According to r2SCAN+U, Ba2LaPuO6 [P21/c] has a mean Bader charge on barium atoms of 1.57 e, a mean Bader charge on lanthanum atoms of 2.11 e, a mean Bader charge on plutonium atoms of 2.57 e and a mean Bader charge on oxygen atoms of -1.30 e.
At the r2SCAN level, DyAgSe₂ [P2₁2₁2₁] (remark: 4f levels left out) shows a calculated lowest direct bandgap of 1.57 eV.
According to r2SCAN, SrCaMnS₃ [Pnma] has an EFG tensor eigenvalue Vzz for Sr of -3.71 ×10²¹ V/m², an asymmetry parameter η of the Sr EFG tensor of 0.04, a Sr quadrupolar coupling magnitude of 27.4 MHz, a highest nuclear quadrupole resonance frequency of strontium of 4.56 MHz, an EFG tensor eigenvalue Vzz for Ca of -0.82 ×10²¹ V/m² and an asymmetry parameter η of the Ca EFG tensor of 0.80.
According to r2SCAN+rVV10, LaMgSb₂ [P4/nmm] has a DOS at EF of 0.35 per eV per atom.